diamond cubic silicon [Fd-3m, no. 227], palladium at a substitutional site, most stable geometry for each charge state
functional: HSE06
defect level E(+2/+1) − Ev, hydrostatic strain with ΔV/V₀ = -1.5%: 0.048 eV
defect level E(+2/+1) − Ev, hydrostatic strain with ΔV/V₀ = +1.5%: 0.065 eV

wurtzite aluminum nitride [P6_3mc, no. 186], oxygen-hafnium pair (O_N–Hf_Al), most stable geometry for each charge state
functional: HSE06
remark: not checked against measurements
defect level E(0/-1) − Ev, hydrostatic strain with ΔV/V₀ = -1.5%: 4.875 eV
defect level E(0/-1) − Ev, hydrostatic strain with ΔV/V₀ = +1.5%: 4.836 eV
CTL (0/-1) referenced to the valence band edge, -2% in-plane biaxial strain on (001): 5.104 eV
CTL (0/-1) referenced to the valence band edge, +2% in-plane biaxial strain on (001): 4.599 eV
(0/-1) charge transition level above the VBM at -1% strain under uniaxial stress along [100], most favorable defect orientation: 4.899 eV
(0/-1) charge transition level above the VBM at +1% strain under uniaxial stress along [100], most favorable defect orientation: 4.795 eV